{"formula": "BaSrAuGa", "sg": "R3m", "case": "with the lattice vectors of BaSrIrGa", "xc": "PBEsol", "phonon-limited basal-plane resistivity at room temperature [micro-ohm cm]": 108.3, "c-axis electron-phonon resistivity at room temperature [micro-ohm cm]": 144.4, "electron-phonon mass enhancement parameter λ": 0.542, "electron mean free path at room temperature [nm]": 2.585}
{"formula": "MgSc₂Ir", "sg": "P4/mmm", "case": "with the lattice vectors of MgSc₂Ni", "xc": "r2SCAN", "phonon-limited basal-plane resistivity at room temperature [micro-ohm cm]": 31.57, "c-axis electron-phonon resistivity at room temperature [micro-ohm cm]": 78.25, "electron-phonon mass enhancement parameter λ": 0.497, "electron mean free path at room temperature [nm]": 4.968}
{"formula": "BaCaMg", "sg": "I4mm", "xc": "r2SCAN", "phonon-limited basal-plane resistivity at room temperature [micro-ohm cm]": 44.71, "c-axis electron-phonon resistivity at room temperature [micro-ohm cm]": 52.02, "electron-phonon mass enhancement parameter λ": 0.367, "electron mean free path at room temperature [nm]": 5.752}
{"formula": "Y₂Cu₃Si", "sg": "R-3m", "xc": "r2SCAN", "phonon-limited basal-plane resistivity at room temperature [micro-ohm cm]": 47.13, "c-axis electron-phonon resistivity at room temperature [micro-ohm cm]": 31.02, "electron-phonon mass enhancement parameter λ": 0.556, "electron mean free path at room temperature [nm]": 3.931}
{"formula": "tungsten mononitride", "sg": "P6₃mc", "xc": "r2SCAN", "phonon-limited basal-plane resistivity at room temperature [micro-ohm cm]": 72.56, "c-axis electron-phonon resistivity at room temperature [micro-ohm cm]": 43.04, "electron-phonon mass enhancement parameter λ": 1.722, "electron mean free path at room temperature [nm]": 1.545}
{"formula": "VWPt₆", "sg": "P-6m2", "xc": "r2SCAN", "phonon-limited basal-plane resistivity at room temperature [micro-ohm cm]": 15.39, "c-axis electron-phonon resistivity at room temperature [micro-ohm cm]": 45.33, "electron-phonon mass enhancement parameter λ": 0.201, "electron mean free path at room temperature [nm]": 10.11}
{"formula": "CuAl₄Si", "sg": "R-3m", "xc": "r2SCAN", "phonon-limited basal-plane resistivity at room temperature [micro-ohm cm]": 10.39, "c-axis electron-phonon resistivity at room temperature [micro-ohm cm]": 24.72, "electron-phonon mass enhancement parameter λ": 0.459, "electron mean free path at room temperature [nm]": 10.25}
{"formula": "Ti₂HfSb", "sg": "P4/mmm", "case": "with the lattice vectors of Ti₂NbSb", "xc": "PBEsol", "phonon-limited basal-plane resistivity at room temperature [micro-ohm cm]": 48.15, "c-axis electron-phonon resistivity at room temperature [micro-ohm cm]": 43.40, "electron-phonon mass enhancement parameter λ": 0.505, "electron mean free path at room temperature [nm]": 2.886}
{"formula": "Ca2YCu3", "sg": "P4/mmm", "case": "on the lattice of Ca2YZn3", "xc": "r2SCAN", "phonon-limited basal-plane resistivity at room temperature [micro-ohm cm]": 23.86, "c-axis electron-phonon resistivity at room temperature [micro-ohm cm]": 41.67, "electron-phonon mass enhancement parameter λ": 0.522, "electron mean free path at room temperature [nm]": 4.562}
{"formula": "SrTi₂Pt₂", "sg": "I4/mmm", "case": "with the lattice vectors of SrZr₂Pt₂", "xc": "PBEsol", "phonon-limited basal-plane resistivity at room temperature [micro-ohm cm]": 21.60, "c-axis electron-phonon resistivity at room temperature [micro-ohm cm]": 47.27, "electron-phonon mass enhancement parameter λ": 0.236, "electron mean free path at room temperature [nm]": 7.912}
{"formula": "ordered Nb₀.₅Ta₀.₅Mo₂", "sg": "P3m1", "xc": "r2SCAN", "phonon-limited basal-plane resistivity at room temperature [micro-ohm cm]": 4.796, "c-axis electron-phonon resistivity at room temperature [micro-ohm cm]": 5.866, "electron-phonon mass enhancement parameter λ": 0.247, "electron mean free path at room temperature [nm]": 17.74}
{"formula": "TaNb2C3", "sg": "P-6m2", "xc": "PBEsol", "remark": "doubtful", "phonon-limited basal-plane resistivity at room temperature [micro-ohm cm]": 73.29, "c-axis electron-phonon resistivity at room temperature [micro-ohm cm]": 129.0, "electron-phonon mass enhancement parameter λ": 1.994, "electron mean free path at room temperature [nm]": 1.026}
{"formula": "BaMg₂PtAu", "sg": "I4mm", "xc": "r2SCAN", "phonon-limited basal-plane resistivity at room temperature [micro-ohm cm]": 15.53, "c-axis electron-phonon resistivity at room temperature [micro-ohm cm]": 10.77, "electron-phonon mass enhancement parameter λ": 0.267, "electron mean free path at room temperature [nm]": 12.98}
{"formula": "gold", "sg": "Fm-3m", "case": "uniaxial strain ε = -1.5% along [001]", "measured": "unstrained Au (Fm-3m): resistivity = 2.3 μΩ cm (bonding wire), electron–phonon coupling constant = 0.13 (femtosecond pump-probe reflectivity); unstrained Au (fcc, Fm-3m): resistivity = 2.2 μΩ cm (293 K)", "xc": "PBEsol", "remark": "doubtful: the k-mesh, or the interpolation on it, may be too coarse", "phonon-limited basal-plane resistivity at room temperature [micro-ohm cm]": 2.408, "c-axis electron-phonon resistivity at room temperature [micro-ohm cm]": 2.392, "electron-phonon mass enhancement parameter λ": 0.168, "electron mean free path at room temperature [nm]": 36.24}
{"formula": "CaPd3Ge", "sg": "P4mm", "xc": "r2SCAN", "phonon-limited basal-plane resistivity at room temperature [micro-ohm cm]": 11.13, "c-axis electron-phonon resistivity at room temperature [micro-ohm cm]": 7.562, "electron-phonon mass enhancement parameter λ": 0.173, "electron mean free path at room temperature [nm]": 22.92}
{"formula": "SrY₂P", "sg": "R-3m", "case": "with the lattice vectors of CaY₂P", "xc": "r2SCAN", "phonon-limited basal-plane resistivity at room temperature [micro-ohm cm]": 59.87, "c-axis electron-phonon resistivity at room temperature [micro-ohm cm]": 229.1, "electron-phonon mass enhancement parameter λ": 0.388, "electron mean free path at room temperature [nm]": 3.537}
{"formula": "ordered Ba₀.₅Sr₀.₅", "sg": "P-6m2", "xc": "PBEsol", "remark": "doubtful", "phonon-limited basal-plane resistivity at room temperature [micro-ohm cm]": 89.04, "c-axis electron-phonon resistivity at room temperature [micro-ohm cm]": 81.28, "electron-phonon mass enhancement parameter λ": 0.457, "electron mean free path at room temperature [nm]": 4.692}
{"formula": "SrCuIn₃", "sg": "I4mm", "case": "with the lattice vectors of LaCuIn₃", "xc": "r2SCAN", "phonon-limited basal-plane resistivity at room temperature [micro-ohm cm]": 10.32, "c-axis electron-phonon resistivity at room temperature [micro-ohm cm]": 11.49, "electron-phonon mass enhancement parameter λ": 0.336, "electron mean free path at room temperature [nm]": 13.38}
{"formula": "Sn₅C", "sg": "P3m1", "xc": "PBEsol", "phonon-limited basal-plane resistivity at room temperature [micro-ohm cm]": 91.48, "c-axis electron-phonon resistivity at room temperature [micro-ohm cm]": 351.1, "electron-phonon mass enhancement parameter λ": 0.950, "electron mean free path at room temperature [nm]": 3.820}
{"formula": "AgY2", "sg": "P4/mmm", "case": "on the lattice of MgY2", "xc": "r2SCAN", "phonon-limited basal-plane resistivity at room temperature [micro-ohm cm]": 53.25, "c-axis electron-phonon resistivity at room temperature [micro-ohm cm]": 150.9, "electron-phonon mass enhancement parameter λ": 0.594, "electron mean free path at room temperature [nm]": 2.542}
{"formula": "Rh₃Zn", "sg": "P6₃/mmc", "xc": "r2SCAN", "phonon-limited basal-plane resistivity at room temperature [micro-ohm cm]": 25.40, "c-axis electron-phonon resistivity at room temperature [micro-ohm cm]": 50.13, "electron-phonon mass enhancement parameter λ": 0.490, "electron mean free path at room temperature [nm]": 3.844}
{"formula": "Nb3W5", "sg": "I-4m2", "xc": "r2SCAN", "phonon-limited basal-plane resistivity at room temperature [micro-ohm cm]": 4.536, "c-axis electron-phonon resistivity at room temperature [micro-ohm cm]": 6.187, "electron-phonon mass enhancement parameter λ": 0.220, "electron mean free path at room temperature [nm]": 19.17}
{"formula": "Sc₂RuPd", "sg": "P4/mmm", "case": "with the lattice vectors of Sc₂RuNi", "xc": "r2SCAN", "phonon-limited basal-plane resistivity at room temperature [micro-ohm cm]": 6.452, "c-axis electron-phonon resistivity at room temperature [micro-ohm cm]": 3.606, "electron-phonon mass enhancement parameter λ": 0.089, "electron mean free path at room temperature [nm]": 39.39}
{"formula": "GaBNSb", "sg": "P3m1", "case": "+3.6% (0001) biaxial strain", "xc": "PBEsol", "phonon-limited basal-plane resistivity at room temperature [micro-ohm cm]": 46.99, "c-axis electron-phonon resistivity at room temperature [micro-ohm cm]": 125.4, "electron-phonon mass enhancement parameter λ": 0.405, "electron mean free path at room temperature [nm]": 7.062}
{"formula": "MgSc3Ir2", "sg": "P4/mmm", "xc": "r2SCAN", "phonon-limited basal-plane resistivity at room temperature [micro-ohm cm]": 18.02, "c-axis electron-phonon resistivity at room temperature [micro-ohm cm]": 14.62, "electron-phonon mass enhancement parameter λ": 0.244, "electron mean free path at room temperature [nm]": 12.71}
{"formula": "YZr₃", "sg": "P6₃/mmc", "xc": "r2SCAN", "phonon-limited basal-plane resistivity at room temperature [micro-ohm cm]": 43.89, "c-axis electron-phonon resistivity at room temperature [micro-ohm cm]": 67.64, "electron-phonon mass enhancement parameter λ": 0.420, "electron mean free path at room temperature [nm]": 5.274}
{"formula": "ordered Ba₀.₅Ca₀.₅Si₂", "sg": "P-3m1", "xc": "r2SCAN", "phonon-limited basal-plane resistivity at room temperature [micro-ohm cm]": 23.49, "c-axis electron-phonon resistivity at room temperature [micro-ohm cm]": 49.20, "electron-phonon mass enhancement parameter λ": 0.252, "electron mean free path at room temperature [nm]": 12.50}
{"formula": "RhZnAl₄", "sg": "I4₁/amd", "xc": "r2SCAN", "phonon-limited basal-plane resistivity at room temperature [micro-ohm cm]": 10.57, "c-axis electron-phonon resistivity at room temperature [micro-ohm cm]": 10.42, "electron-phonon mass enhancement parameter λ": 0.414, "electron mean free path at room temperature [nm]": 10.72}
{"formula": "TaHfVN₃", "sg": "P-6", "xc": "r2SCAN", "phonon-limited basal-plane resistivity at room temperature [micro-ohm cm]": 60.69, "c-axis electron-phonon resistivity at room temperature [micro-ohm cm]": 42.85, "electron-phonon mass enhancement parameter λ": 0.502, "electron mean free path at room temperature [nm]": 4.473}
{"formula": "Ta₂BP", "sg": "P6₃/mmc", "xc": "r2SCAN", "phonon-limited basal-plane resistivity at room temperature [micro-ohm cm]": 21.76, "c-axis electron-phonon resistivity at room temperature [micro-ohm cm]": 14.53, "electron-phonon mass enhancement parameter λ": 0.206, "electron mean free path at room temperature [nm]": 15.10}
{"formula": "W4Pt", "sg": "R-3m", "case": "on the lattice of V4Pt", "xc": "r2SCAN", "phonon-limited basal-plane resistivity at room temperature [micro-ohm cm]": 24.55, "c-axis electron-phonon resistivity at room temperature [micro-ohm cm]": 15.57, "electron-phonon mass enhancement parameter λ": 0.679, "electron mean free path at room temperature [nm]": 4.630}
{"formula": "rock-salt TiN", "sg": "Fm-3m", "case": "+1.5% biaxial strain in the (001) plane, other dimensions held", "measured": "unstrained TiN (NaCl type, Fm-3m): resistivity = 22 μΩ cm; unstrained TiN (fcc, Fm-3m): resistivity = 21.7 μΩ cm (293 K)", "xc": "PBEsol", "phonon-limited basal-plane resistivity at room temperature [micro-ohm cm]": 17.87, "c-axis electron-phonon resistivity at room temperature [micro-ohm cm]": 14.80, "electron-phonon mass enhancement parameter λ": 0.739, "electron mean free path at room temperature [nm]": 3.748}